First-principles data

r2SCAN+rVV10 gives Cu2NiTe4Zn (I-42m) a B_0 of 59 GPa.
the Boltzmann equation for a metal (r2SCAN, scaled by Ziman's formula, with PBEsol's spin-orbit correction) predicts that δ-CW has a r2SCAN Ziman electron-phonon resistivity at 77 K, SOC-corrected where applicable of 0.96 μΩ cm.
DFT (PBEsol) predicts that Zr2B2C (P63/mmc) has a modulus of elasticity in shear of 207 GPa and a Young's modulus of elasticity of 483 GPa.
PBEsol, with the gap widened to HSE06's predicts that AgAl2CuS4 (I-42m) has an electronic dielectric constant with a scissor shift to the HSE06 band gap of 5.4 and a static dielectric constant with the band gap corrected to the HSE06 value of 7.6.